First-principles data

[r²SCAN ΔSCF on r²SCAN+rVV10 geometries] silanol-terminated SiO2 (α-cristobalite, (101) face) with 4.9 single ≡Si–OH sites per nm², C atom (bonded to 2 H, O and C; one of 4 alike) of intact adsorbed Zr(OEt)4, surface coverage 0.61 nm⁻² (remark: not checked against measurements): core-level C 1s binding-energy shift (relative to C bonded to 2 H, O and C in gaseous Zr(OEt)4) = -0.01 eV, initial-state part of the C 1s shift (relative to C bonded to 2 H, O and C in gaseous Zr(OEt)4) = 0.47 eV, final-state (screening) part of the C 1s shift (relative to C bonded to 2 H, O and C in gaseous Zr(OEt)4) = -0.48 eV
[PBE0-D3(BJ)/SMD//B3LYP-D4] the aqueous oxidation of the Ge-Si bond of GeH(OH)2-SiH3 (a cluster model of SiGe) by H2O2 with HCl, 3 further explicit waters, etchant at 1 mol/L, its parts already together, multistep oxidation (remark: this method missed its lab check; in ωB97M-V/SMD it lies below a neighboring minimum, so is no barrier from that side): G_rel of the 1st TS (Si–O formation with 2-fold H transfer, 25 °C, separated reactants as reference) = 47.5 kJ mol⁻¹